Simulation summary

Q: What does r2SCAN meta-GGA give for Sn3 Yb5 (I4/mcm)?
A: The Yb 5d partial density of states at the Fermi level per eV per Yb atom is 0.23, the Yb 4f partial density of states at the Fermi level per eV per Yb atom is 2.34, the Sn 5s partial density of states at the Fermi level per eV per Sn atom is 0.006 and the Sn 5p partial density of states at the Fermi level per eV per Sn atom is 0.20.

Q: What does r2SCAN+rVV10 give for Sb1 Sr3 (Pnma)?
A: The Sr 4d partial density of states at the Fermi level per eV per Sr atom is 0.32, the Sb 5s partial density of states at the Fermi level per eV per Sb atom is 0.002 and the Sb 5p partial density of states at the Fermi level per eV per Sb atom is 0.087.